Calculated properties

When the (001) surface of HgGeS [P21/m] is calculated with r2SCAN+rVV10, the specific surface energy is 0.22 J/m2. When chalcopyrite ZnSnAs2 is calculated with r²SCAN, the bulk modulus is 62 GPa. We ran r²SCAN on YMn2GeSi [I4mm] and found that its calculated density is 5.72 g/cc, its E_compound − E_competing phases is 4 meV per atom, its cohesive energy of the solid is 4.43 eV atom⁻¹ and its D(EF) is 0.69 per eV per atom. We ran HSE06 fit to orders on Sr2Mn2O5 [Pbam] (transition: Néel) and found that its MFA antiferromagnetic ordering temperature T_N by total-energy mapping with the HSE06 hybrid functional is 430 K, its Weiss temperature θ from exchange constants fitted to HSE06 spin-configuration energies is -67 K, its magnon bandwidth from HSE06 energy mapping is 79 meV and its spin-wave velocity vsw from exchange constants fitted to magnetic orders in HSE06 is 14.9 km s⁻¹.